{"formula": "GeSSe", "case": "I replacing Se in a sheet, 1 out of 12", "xc": "LDA", "remark": "doubtful: it includes the strain energy of another functional's geometry", "substitution energy [eV]": -0.97}
{"formula": "scandium indium nitride (Sc3InN4)", "sg": "C2/m", "case": "Sn replacing In, 1 out of 6", "xc": "PBE", "substitution energy [eV]": 0.42}
{"formula": "Pb3SnSeTe3", "sg": "P4/mmm", "case": "Sb replacing Pb (next to 1 Se and 5 Te), 1 out of 12", "xc": "PW91", "remark": "doubtful: it includes the strain energy of another functional's geometry", "substitution energy [eV]": 1.01}
{"formula": "Ti4S4TeSe3", "case": "P replacing Se in a sheet, 1 out of 9", "xc": "PET-MAD-S 1.6 (machine-learned potential)", "substitution energy [eV]": 1.62}